Computed values

formula	symmetry	method	remark	result
ZrTiPt	P4/nmm	HSE06	without LO-TO splitting	maximum zone-center phonon frequency (no LO-TO splitting) 300 cm-1
W3Fe	R-3m	HISS	-	atomic volume 15.0 Å³/atom
HfGaGe	Imma	HSE06	-	N(E) within ~0.2 eV of E_F 0.443 states/eV per atom
KZrPO5	C2/c	r²SCAN	-	atomic volume 13.7 Å³/atom
TiWN	P31m	PBEsol	-	electron-phonon resistivity at 300 K 35.6 μΩ·cm
TeSO6	R-3	PET-MAD-S 1.6 (machine-learned potential)	-	compression modulus 160 GPa
TiNbMnRu	Cmm2	r²SCAN	-	lattice parameter a 4.327 Å; lattice constant b 4.331 Å; unit-cell parameter c 6.129 Å; density 8.582 g/cc; average nearest-neighbour interatomic distance 2.628 Å; average distance d_avg from Nb to the 14 nearest atoms 2.835 Å
HfPdAl2	P4/mmm	r²SCAN	-	basal-plane ρλ 12.11 10⁻¹⁶ Ω m²; c-axis resistivity scaling figure of merit (ρ_0λ) 11.94 10⁻¹⁶ Ω m²